DFT results

According to LAK on r²SCAN geometries, an In atom (bonded to 5 O at 2.08 to 2.16 Å) in amorphous indium gallium zinc oxide with an atomic ratio of In:Ga:Zn = 3:1:2 (undefected host, quenched structure no. 1) (remark: such values missed their lab check, which had only other elements; a learned potential made the glass) has a ¹¹⁵In C_Q of -218 MHz. At the HSE06 on r²SCAN geometries level, an In atom (bonded to 6 O; 2.66 Å from the defect) (the higher in coupling of 2 such) at an O vacancy holding two H (charge +2; as one H on metal and a hydroxyl; the missing O was bonded to 4 In; nearest metals In at 2.0 Å, In at 2.3 Å, In at 2.4 Å, In at 3.0 Å and In at 3.7 Å) in non-crystalline In2O3 (remark: such values missed their lab check, which had only other elements; a learned potential made the glass) shows a ¹¹⁵In C_Q of 227 MHz. At the HSE06 on r²SCAN geometries level, an In atom (bonded to 4 O; to 5 O without the defect; 2.29 Å from the defect) at an O vacancy (charge +2; the missing O was bonded to 2 In and 1 Zn; nearest metals In at 1.9 Å, In at 2.3 Å, Zn at 2.4 Å, Ga at 3.4 Å and Ga at 3.5 Å) in non-crystalline InGaZnO4 (remark: such values missed their lab check, which had only other elements; a learned potential made the glass; includes a lasting rearrangement of the glass) shows a ¹¹⁵In C_Q of 216 MHz. According to HSE06 on r²SCAN geometries, an In atom (bonded to 6 O; 3.24 Å from the defect) at an O vacancy holding one H (charge -1; as H on metal; the missing O was bonded to 3 In; nearest metals In at 1.8 Å, In at 1.9 Å, In at 2.1 Å, Ga at 3.5 Å and In at 3.7 Å) in amorphous indium gallium zinc oxide with an atomic ratio of In:Ga:Zn = 3:1:1 (remark: such values missed their lab check, which had only other elements; a learned potential made the glass; it may ionize in a larger cell; metals trap two of the electrons, and in HSE06 such forms are almost never as stable as charge +1) has a ¹¹⁵In C_Q of -173 MHz. At the HSE06 on r²SCAN geometries level, an In atom (bonded to 5 O at 2.09 to 2.23 Å) in amorphous indium gallium zinc oxide with an atomic ratio of In:Ga:Zn = 2:1:1 (undefected host, quenched structure no. 7) (remark: such values missed their lab check, which had only other elements; a learned potential made the glass) shows a ¹¹⁵In C_Q of 188 MHz. According to LAK on r²SCAN geometries, an In atom (with a share of the trapped electrons; neighbours O at 2.13, 2.21 and 2.46 Å; nearest metal Ga at 2.89 Å; 3.28 Å from the defect) at interstitial H (charge -1; as a hydroxyl; nearest metals Ga at 2.4 Å, Zn at 2.6 Å, In at 2.7 Å, Ga at 2.8 Å and In at 2.9 Å) in amorphous indium gallium zinc oxide with an atomic ratio of In:Ga:Zn = 3:2:1 (remark: such values missed their lab check, which had only other elements; a learned potential made the glass; it may ionize in a larger cell; metals trap two of the electrons, and in HSE06 such forms are almost never as stable as charge +1; the sign means little, as η is near 1) has a ¹¹⁵In C_Q of -305 MHz and a quadrupolar asymmetry parameter η_Q of 0.95. According to LAK on r²SCAN geometries, an In atom (bonded to 5 O at 2.03 to 2.25 Å) in amorphous In-Ga-Zn oxide (In:Ga:Zn = 5:1:3) (defect-free, quenched sample 4) (remark: such values missed their lab check, which had only other elements; a learned potential made the glass) has a ¹¹⁵In C_Q of -302 MHz. According to HSE06 on r²SCAN geometries, an In atom (bonded to 6 O; to 5 O without the defect; 3.56 Å from the defect) at an O vacancy holding two H (charge 0; as two H on metals; the missing O was bonded to 1 In and 3 Zn; nearest metals Zn at 2.0 Å, Zn at 2.1 Å, In at 2.4 Å, Zn at 2.6 Å and Zn at 2.6 Å) in amorphous In-Zn oxide (In:Zn = 1:5) (remark: such values missed their lab check, which had only other elements; a learned potential made the glass) has a ¹¹⁵In C_Q of 234 MHz. According to HSE06 on r²SCAN geometries, an In atom (bonded to 5 O at 2.00 to 2.24 Å) in non-crystalline In-Zn oxide of metal composition In:Zn = 5:1 (undefected host, quenched structure no. 2) (remark: such values missed their lab check, which had only other elements; a learned potential made the glass) has a ¹¹⁵In C_Q of -228 MHz. At the r2SCAN level, an In atom (bonded to 5 O; 3.47 Å from the defect) at interstitial H (charge -1; as a hydroxyl; nearest metals In at 2.2 Å, Zn at 2.4 Å, Zn at 2.5 Å, In at 2.5 Å and In at 2.9 Å) in amorphous indium gallium zinc oxide with an atomic ratio of In:Ga:Zn = 5:1:6 (remark: such values missed their lab check, which had only other elements; a learned potential made the glass; metals trap two of the electrons, and in HSE06 such forms are almost never as stable as charge +1; includes a lasting rearrangement of the glass) shows a ¹¹⁵In C_Q of 100 MHz and a quadrupolar asymmetry parameter η_Q of 0.46. At the HSE06 on r²SCAN geometries level, an In atom (bonded to 5 O; 3.77 Å from the defect) at an O vacancy (charge 0; the missing O was bonded to 3 In; nearest metals In at 1.7 Å, In at 2.0 Å, In at 2.1 Å, In at 3.7 Å and In at 3.7 Å) in non-crystalline In-Ga oxide of metal composition In:Ga = 3:1 (remark: such values missed their lab check, which had only other elements; a learned potential made the glass; the structure isn't a minimum in HSE06; it may ionize in a larger cell) shows a ¹¹⁵In C_Q of 149 MHz. According to HSE06 on r²SCAN geometries, an In atom (bonded to 6 O at 2.12 to 2.41 Å) in non-crystalline In-Zn oxide of metal composition In:Zn = 1:1 (undefected host, quenched structure no. 3) (remark: such values missed their lab check, which had only other elements; a learned potential made the glass) has a ¹¹⁵In C_Q of 212 MHz.